Relaxed structures from a DFT study of these cases, among others:
- the reaction OH(surface) + HCl(g) → Cl(surface) + H2O(g) on hydroxylated α-Al2O3(0001), with 15.3 bridging OH per nm², after replacing 0.7 OH per nm² by Cl
- the reaction OH(surface) + 1/2 Cl2(g) → Cl(surface) + 1/2 O2(g) + 1/2 H2(g) on hydroxylated α-Al2O3(0001), with 15.3 bridging OH per nm², after replacing 0.7 OH per nm² by Cl
- the reaction OH(surface) + HCl(g) → Cl(surface) + H2O(g) on hydroxylated α-Al2O3(0001), with 15.3 bridging OH per nm², after replacing 5.1 OH per nm² by Cl
- the reaction OH(surface) + 1/2 Cl2(g) → Cl(surface) + 1/2 O2(g) + 1/2 H2(g) on hydroxylated α-Al2O3(0001), with 15.3 bridging OH per nm², after replacing 5.1 OH per nm² by Cl
- the removal of one surface atom as AlCl3(g) on hydroxylated α-Al2O3(0001), with 15.3 bridging OH per nm², after replacing 5.1 OH per nm² by Cl
- the reaction OH(surface) + HCl(g) → Cl(surface) + H2O(g) on hydroxylated α-Al2O3(0001), with 15.3 bridging OH per nm², after replacing 10.2 OH per nm² by Cl
- the reaction OH(surface) + 1/2 Cl2(g) → Cl(surface) + 1/2 O2(g) + 1/2 H2(g) on hydroxylated α-Al2O3(0001), with 15.3 bridging OH per nm², after replacing 10.2 OH per nm² by Cl
- the removal of one surface atom as AlCl3(g) on hydroxylated α-Al2O3(0001), with 15.3 bridging OH per nm², after replacing 10.2 OH per nm² by Cl

They can include metastable forms and reference structures, such as a clean host or a free molecule. Learned potentials proposed many of the starting structures, and made any amorphous part.

The surface at one coverage (Al49ClH20O83), relaxed in r2SCAN+rVV10 with the first 35 atoms held:
153
Lattice="12.5758 0 0 -6.2879 10.891 0 0 0 27" pbc="T T F"
Al 0.001 0 2
Al 8.085 1.556 2
Al 3.594 3.112 2
Al -0.897 4.668 2
Al 7.187 6.224 2
Al 2.696 7.78 2
Al -1.796 9.335 2
O 11.002 0.59 2.137
O 1.299 1.069 2.137
O 3.871 1.453 2.137
O 6.511 2.146 2.137
O 9.383 2.625 2.137
O -0.621 3.009 2.137
O 2.019 3.702 2.137
O 4.892 4.181 2.137
O 7.464 4.565 2.137
O -2.472 5.258 2.137
O 0.401 5.737 2.137
O 2.972 6.121 2.137
O 5.612 6.814 2.137
O -4.091 7.293 2.137
O -1.519 7.677 2.137
O 1.121 8.369 2.137
O 3.994 8.848 2.137
O 6.565 9.233 2.137
O -3.37 9.925 2.137
O -0.498 10.404 2.137
O 2.074 10.789 2.137
Al 5.391 1.038 3.002
Al 0.899 2.594 3.002
Al 8.984 4.149 3.002
Al 4.492 5.705 3.002
Al 0.001 7.261 3.002
Al -4.491 8.817 3.002
Al 3.594 10.373 3.002
Al 2.693 0.52 3.276
Al 10.78 2.075 3.282
Al 6.291 3.633 3.278
Al 1.796 5.185 3.284
Al -2.695 6.739 3.281
Al 5.393 8.297 3.282
Al 0.9 9.855 3.279
O 4.268 0.068 4.267
O 6.789 0.558 4.275
O 9.596 0.926 4.277
O -0.214 1.62 4.276
O 2.298 2.118 4.272
O 5.104 2.492 4.276
O 7.867 3.176 4.276
O 10.383 3.67 4.276
O 0.616 4.047 4.277
O 3.378 4.739 4.281
O 5.89 5.227 4.276
O 8.701 5.598 4.276
O -1.111 6.289 4.28
O 1.399 6.793 4.296
O 4.212 7.162 4.289
O 6.972 7.841 4.279
O -3.094 8.335 4.272
O -0.277 8.714 4.292
O 2.481 9.392 4.287
O 4.988 9.885 4.286
O -4.777 10.265 4.274
Al -1.813 9.335 5.138
Al -6.285 10.889 5.15
Al 8.088 1.559 5.152
Al 3.587 3.117 5.15
Al -0.896 4.663 5.157
Al 7.192 6.217 5.153
Al 2.707 7.778 5.161
Al 5.375 1.065 5.588
Al 0.895 2.592 5.61
Al 8.986 4.142 5.614
Al 4.5 5.703 5.617
Al -0.004 7.255 5.619
Al -4.502 8.809 5.612
Al 3.604 10.371 5.617
O -0.737 10.317 6.418
O 8.36 0.078 6.457
O 11.198 0.478 6.456
O 1.127 0.959 6.451
O 3.868 1.679 6.454
O 6.703 2.01 6.462
O 9.197 2.503 6.452
O -0.62 3.232 6.458
O 2.209 3.585 6.461
O 4.715 4.07 6.464
O 7.466 4.782 6.457
O -2.284 5.141 6.464
O 0.217 5.63 6.467
O 2.968 6.343 6.462
O 5.803 6.703 6.465
O 8.304 7.182 6.464
O -1.523 7.902 6.459
O 1.329 8.29 6.527
O 3.782 8.756 6.532
O 6.563 9.452 6.461
O -3.196 9.805 6.464
Al 0.789 9.9 7.249
Al 2.704 0.519 7.383
Al 10.79 2.068 7.406
Al 6.311 3.61 7.388
Al 1.798 5.16 7.393
Al -2.692 6.728 7.389
Al 5.409 8.301 7.414
Al 0.008 0.026 7.715
Al 8.11 1.55 7.737
Al 3.59 3.126 7.721
Al -0.921 4.671 7.738
Al 7.167 6.236 7.726
Al -1.845 9.342 7.724
Al 2.704 7.746 7.75
O 4.259 7.272 8.548
O -0.258 8.895 8.5
O 7.005 0.365 8.563
H 4.827 0.601 8.643
O 9.642 1.159 8.593
O -0.387 1.545 8.603
O 2.459 1.997 8.6
H 0.357 2.169 8.63
O 5.13 2.628 8.559
O 7.669 3.072 8.611
O 10.509 3.552 8.581
O 0.626 4.192 8.559
O 3.177 4.638 8.623
O 6.053 5.09 8.607
O 8.71 5.763 8.565
O -1.315 6.205 8.623
O 1.532 6.636 8.575
H -0.554 6.81 8.628
O 6.772 7.76 8.628
O -2.937 8.21 8.621
O 5.145 9.809 8.573
O -4.746 10.429 8.558
O -2.21 10.873 8.613
H 8.436 3.668 8.661
H 3.923 5.261 8.658
H 7.519 8.379 8.668
H 9.892 0.242 8.771
H 7.398 0.055 9.388
H 2.83 1.72 9.44
H -1.84 3.192 9.441
H 6.443 4.812 9.439
H -2.54 7.923 9.446
H -0.027 9.105 9.407
H 5.308 2.871 9.467
H 0.806 4.383 9.479
H 8.875 6.003 9.476
H 1.813 6.435 9.469
H 4.38 7.517 9.466
H 5.34 9.608 9.49
H -4.597 10.674 9.47
Cl 2.422 9.171 9.701

The surface at one coverage (Al49Cl7H14O77), relaxed in r2SCAN+rVV10 with the first 35 atoms held:
147
Lattice="12.5758 0 0 -6.2879 10.891 0 0 0 27" pbc="T T F"
Al 0.001 0 2
Al 8.085 1.556 2
Al 3.594 3.112 2
Al -0.897 4.668 2
Al 7.187 6.224 2
Al 2.696 7.78 2
Al -1.796 9.335 2
O 11.002 0.59 2.137
O 1.299 1.069 2.137
O 3.871 1.453 2.137
O 6.511 2.146 2.137
O 9.383 2.625 2.137
O -0.621 3.009 2.137
O 2.019 3.702 2.137
O 4.892 4.181 2.137
O 7.464 4.565 2.137
O -2.472 5.258 2.137
O 0.401 5.737 2.137
O 2.972 6.121 2.137
O 5.612 6.814 2.137
O -4.091 7.293 2.137
O -1.519 7.677 2.137
O 1.121 8.369 2.137
O 3.994 8.848 2.137
O 6.565 9.233 2.137
O -3.37 9.925 2.137
O -0.498 10.404 2.137
O 2.074 10.789 2.137
Al 5.391 1.038 3.002
Al 0.899 2.594 3.002
Al 8.984 4.149 3.002
Al 4.492 5.705 3.002
Al 0.001 7.261 3.002
Al -4.491 8.817 3.002
Al 3.594 10.373 3.002
Al 2.704 0.507 3.277
Al 10.777 2.076 3.277
Al 6.289 3.627 3.27
Al 1.8 5.194 3.279
Al -2.695 6.76 3.286
Al 5.379 8.3 3.278
Al 0.898 9.845 3.292
O 4.275 0.065 4.268
O 6.815 0.583 4.254
O 9.597 0.941 4.283
O -0.222 1.639 4.289
O 2.29 2.098 4.278
O 5.121 2.493 4.263
O 7.872 3.202 4.299
O 10.383 3.677 4.286
O 0.628 4.042 4.284
O 3.379 4.701 4.266
O 5.892 5.211 4.287
O 8.688 5.614 4.321
O -1.112 6.254 4.251
O 1.406 6.795 4.298
O 4.215 7.136 4.273
O 6.954 7.839 4.312
O -3.118 8.333 4.296
O -0.273 8.714 4.293
O 2.466 9.392 4.292
O 4.993 9.906 4.252
O -4.813 10.275 4.261
Al 12.54 0.005 5.14
Al 3.604 3.085 5.13
Al -0.882 4.651 5.15
Al 8.099 1.565 5.159
Al 7.15 6.215 5.156
Al 2.756 7.767 5.252
Al -1.807 9.364 5.33
Al -0.027 7.249 5.531
Al 5.431 1.046 5.559
Al 0.882 2.583 5.594
Al 8.975 4.158 5.622
Al 4.459 5.668 5.603
Al -4.517 8.841 5.597
Al 3.565 10.384 5.616
O 3.901 1.651 6.396
O 2.956 6.276 6.421
O -1.492 7.868 6.353
O 3.791 8.78 6.385
O -3.264 9.812 6.425
O -0.704 10.395 6.42
O 8.35 0.097 6.492
O 11.189 0.516 6.455
O 1.095 0.939 6.469
O 6.738 2.03 6.452
O 9.226 2.546 6.47
O -0.58 3.286 6.493
O 2.214 3.495 6.468
O 4.728 4.04 6.458
O -2.293 5.166 6.477
O 0.244 5.663 6.453
O 5.729 6.698 6.477
O 1.241 8.288 6.545
O 6.531 9.469 6.474
O 7.457 4.843 6.556
O 8.267 7.235 6.586
Al 2.717 0.482 7.112
Al -2.625 6.824 7.14
Al 1.911 5.107 7.259
H 1.656 7.809 7.284
Al 5.249 8.387 7.253
Al 0.683 9.947 7.345
Al 10.831 2.144 7.427
Al 6.31 3.57 7.364
Al 8.159 1.563 7.744
Al 3.632 3.025 7.733
Al 6.226 10.89 7.739
Al -0.869 4.827 7.757
Al 7.053 6.317 7.753
O 2.662 1.696 8.529
O -1.361 6.485 8.46
H -0.357 8.012 8.477
O 4.946 9.838 8.518
O 7.102 0.382 8.632
O 9.693 1.249 8.617
O -0.345 1.553 8.605
O 5.179 2.697 8.573
O 7.675 3.115 8.592
O -1.953 3.666 8.611
O 3.16 4.542 8.554
O 0.701 4.74 8.623
O 6.283 7.694 8.606
H 0.473 2.059 8.667
H 8.456 3.674 8.72
O 5.911 5.127 8.725
H 9.979 0.335 8.772
O 0.086 8.841 8.762
H 5.445 1.851 8.953
H 6.857 8.316 9.081
Cl -4.656 10.107 9.107
Cl 8.62 6.116 9.325
H 2.871 1.381 9.416
H -1.54 6.525 9.413
H 5.043 9.542 9.428
H 7.417 0.209 9.538
H -1.815 3.352 9.509
H 1.025 4.458 9.477
H 6.418 4.732 9.459
Al 4.242 5.449 9.529
Cl 3.334 7.402 9.455
Al -0.229 9.206 10.497
Cl -1.697 10.759 10.654
Cl 1.603 9.955 11.31
Cl -0.893 7.383 11.392
Cl 4.631 4.819 11.499

The surface at one coverage (Al49Cl14H7O70), relaxed in r2SCAN+rVV10 with the first 35 atoms held:
140
Lattice="12.5758 0 0 -6.2879 10.891 0 0 0 27" pbc="T T F"
Al 0.001 0 2
Al 8.085 1.556 2
Al 3.594 3.112 2
Al -0.897 4.668 2
Al 7.187 6.224 2
Al 2.696 7.78 2
Al -1.796 9.335 2
O 11.002 0.59 2.137
O 1.299 1.069 2.137
O 3.871 1.453 2.137
O 6.511 2.146 2.137
O 9.383 2.625 2.137
O -0.621 3.009 2.137
O 2.019 3.702 2.137
O 4.892 4.181 2.137
O 7.464 4.565 2.137
O -2.472 5.258 2.137
O 0.401 5.737 2.137
O 2.972 6.121 2.137
O 5.612 6.814 2.137
O -4.091 7.293 2.137
O -1.519 7.677 2.137
O 1.121 8.369 2.137
O 3.994 8.848 2.137
O 6.565 9.233 2.137
O -3.37 9.925 2.137
O -0.498 10.404 2.137
O 2.074 10.789 2.137
Al 5.391 1.038 3.002
Al 0.899 2.594 3.002
Al 8.984 4.149 3.002
Al 4.492 5.705 3.002
Al 0.001 7.261 3.002
Al -4.491 8.817 3.002
Al 3.594 10.373 3.002
Al 2.683 0.516 3.263
Al 10.789 2.079 3.276
Al 6.287 3.631 3.272
Al 1.793 5.179 3.285
Al -2.692 6.739 3.289
Al 5.395 8.308 3.262
Al 0.901 9.853 3.289
O 9.563 0.943 4.239
O -0.218 1.612 4.24
O 2.328 2.124 4.229
O 6.975 7.807 4.235
O 4.982 9.884 4.245
O -4.772 10.257 4.241
O 4.264 0.089 4.282
O 6.795 0.574 4.276
O 5.127 2.498 4.299
O 7.849 3.186 4.299
O 10.375 3.655 4.304
O 0.619 4.062 4.3
O 3.385 4.714 4.269
O 5.882 5.201 4.297
O 8.675 5.601 4.266
O -1.115 6.29 4.336
O 1.421 6.826 4.307
O 4.24 7.151 4.282
O -3.056 8.319 4.32
O 2.442 9.379 4.317
O -0.298 8.705 4.374
Al 8.082 1.571 5.147
Al 3.601 3.1 5.143
Al 7.17 6.204 5.133
Al 2.793 7.754 5.248
Al -1.832 9.424 5.266
Al 6.282 10.883 5.277
Al -0.894 4.639 5.372
Al 0.887 2.565 5.532
Al -4.502 8.824 5.543
Al 3.595 10.373 5.541
Al 5.41 1.092 5.615
Al 8.94 4.138 5.599
Al 4.497 5.655 5.616
Al 0.011 7.206 5.554
O 11.129 0.449 6.348
O 1.121 0.999 6.328
O 6.599 9.403 6.337
O 8.405 0.153 6.427
O 2.206 3.512 6.417
O -2.361 5.091 6.42
O 3 6.305 6.398
O 8.235 7.207 6.429
O 3.761 8.812 6.439
O -3.242 9.757 6.443
O -0.708 10.364 6.415
O 3.868 1.672 6.459
O 6.712 2.015 6.548
O 9.192 2.509 6.476
O -0.533 3.174 6.457
O 4.662 4.075 6.536
O 7.463 4.811 6.524
O 0.286 5.704 6.488
O 5.782 6.712 6.461
O -1.502 7.769 6.666
O 1.152 8.307 6.679
Al 2.625 0.463 6.948
Al 10.865 2.032 6.96
Al 1.844 5.157 7.047
Al 5.354 8.399 6.955
Al -2.8 6.584 7.113
Al 0.818 10.041 7.137
H 1.549 7.833 7.447
Al 6.272 3.633 7.537
H -1.253 8.297 7.46
Al 7.152 6.325 7.748
Al 8.153 1.51 7.792
Al 3.476 3.114 7.779
O 7.372 0.066 8.636
O 2.559 4.518 8.61
O 8.805 6.432 8.603
O 4.977 2.884 8.654
O 7.601 2.927 8.667
O 6.263 5.132 8.655
Cl 2.472 1.249 8.995
Cl 10.244 1.511 9.026
Cl 6.088 8.12 9.012
Cl -0.987 5.05 9.308
H 5.153 2.35 9.448
H 8.974 5.92 9.407
Cl 2.336 7.438 9.385
H 7.929 3.34 9.471
H 5.744 5.2 9.471
Cl -0.892 8.906 9.472
Al 2.731 5.441 10.083
Al 0.43 10.519 10.219
Cl 5.571 1.185 11.108
Cl 4.552 5.244 11.158
Cl 8.736 4.685 11.283
Al -1.728 4.989 11.312
O 1.503 5.197 11.395
H 0.941 5.983 11.555
Cl 1.885 9.913 11.607
Cl 2.533 2.34 12.234
Cl -0.809 3.209 12.289
Cl -1.08 6.679 12.396
Al 1.323 3.962 12.71
Cl 1.352 4.823 14.597

The surface at one coverage (Al49Cl21O63), relaxed in r2SCAN+rVV10 with the first 35 atoms held:
133
Lattice="12.5758 0 0 -6.2879 10.891 0 0 0 27" pbc="T T F"
Al 0.001 0 2
Al 8.085 1.556 2
Al 3.594 3.112 2
Al -0.897 4.668 2
Al 7.187 6.224 2
Al 2.696 7.78 2
Al -1.796 9.335 2
O 11.002 0.59 2.137
O 1.299 1.069 2.137
O 3.871 1.453 2.137
O 6.511 2.146 2.137
O 9.383 2.625 2.137
O -0.621 3.009 2.137
O 2.019 3.702 2.137
O 4.892 4.181 2.137
O 7.464 4.565 2.137
O -2.472 5.258 2.137
O 0.401 5.737 2.137
O 2.972 6.121 2.137
O 5.612 6.814 2.137
O -4.091 7.293 2.137
O -1.519 7.677 2.137
O 1.121 8.369 2.137
O 3.994 8.848 2.137
O 6.565 9.233 2.137
O -3.37 9.925 2.137
O -0.498 10.404 2.137
O 2.074 10.789 2.137
Al 5.391 1.038 3.002
Al 0.899 2.594 3.002
Al 8.984 4.149 3.002
Al 4.492 5.705 3.002
Al 0.001 7.261 3.002
Al -4.491 8.817 3.002
Al 3.594 10.373 3.002
Al 2.718 0.529 3.279
Al 10.784 2.097 3.277
Al 6.276 3.623 3.26
Al 1.794 5.172 3.272
Al -2.685 6.742 3.3
Al 5.393 8.296 3.279
Al 0.881 9.854 3.283
O -0.234 1.588 4.24
O 5.868 5.228 4.218
O -4.805 10.277 4.25
O 4.302 0.05 4.252
O 6.844 0.578 4.26
O 2.309 2.105 4.288
O 5.122 2.503 4.302
O 7.873 3.167 4.253
O 10.352 3.668 4.278
O 0.597 4.047 4.252
O 3.358 4.748 4.301
O 8.67 5.651 4.273
O -1.108 6.272 4.254
O 1.427 6.802 4.269
O 4.178 7.195 4.256
O 7.009 7.859 4.339
O -3.09 8.312 4.334
O -0.252 8.703 4.288
O 4.983 9.879 4.349
O 9.624 0.931 4.357
O 2.483 9.432 4.356
Al 8.097 1.588 5.138
Al 2.689 7.797 5.145
Al -0.008 0.018 5.15
Al 7.103 6.163 5.173
Al -0.92 4.66 5.29
Al 3.597 3.11 5.356
Al -1.75 9.3 5.352
Al 0.877 2.611 5.532
Al 0.025 7.253 5.544
Al -4.449 8.91 5.54
Al 5.401 1.013 5.551
Al 8.99 4.202 5.577
Al 4.474 5.727 5.551
Al 3.605 10.391 5.694
O -0.625 3.159 6.331
O 7.48 4.79 6.305
O 5.763 6.762 6.282
O -3.188 9.838 6.345
O 1.122 0.973 6.37
O 6.711 2.07 6.444
O 2.126 3.519 6.437
O 4.68 4.196 6.444
O -2.334 5.111 6.425
O 0.197 5.685 6.389
O 2.953 6.335 6.444
O -0.591 10.329 6.352
O 3.988 1.642 6.462
O -1.372 7.843 6.478
O 6.632 9.501 6.529
O 8.382 0.143 6.63
O 11.223 0.481 6.612
O 9.154 2.559 6.554
O 1.348 8.217 6.561
O 3.814 8.741 6.615
Al 6.254 3.763 6.936
Al 2.792 0.521 6.951
Al 1.71 5.087 6.962
Al 10.829 2.167 7.199
Al 5.482 8.239 7.171
Al 0.827 9.843 7.217
Al -2.112 6.544 7.361
Cl -4.238 7.35 7.393
Al 0.297 0.147 7.806
Al 7.942 1.66 7.774
Al 2.738 7.593 7.782
O 2.035 0.151 8.531
Cl 6.41 0.427 8.944
Cl -0.064 2.122 8.934
Cl 4.638 6.889 8.878
Cl 6.977 3.564 8.982
Cl 1.716 5.734 9.03
Cl 9.598 1.559 9.191
Cl 2.01 9.042 9.221
Cl 5.609 9.682 9.205
Cl -1.721 6.247 9.412
Al 2.675 0.416 10.108
Cl 3.666 2.24 10.301
Cl -2.556 9.483 10.7
Cl 7.625 7.36 11.444
Cl 5.267 5.09 11.609
Cl 1.216 0.199 11.809
Cl 3.949 7.968 12.437
Al -4.117 9.162 12.552
Cl 8.026 3.18 12.7
Al 5.811 7.094 12.811
Al 6.116 3.833 13.209
Cl 6.698 8.874 14.019
Cl -2.576 9.088 13.954
Cl 4.743 2.532 14.069
Cl 6.308 5.7 14.526
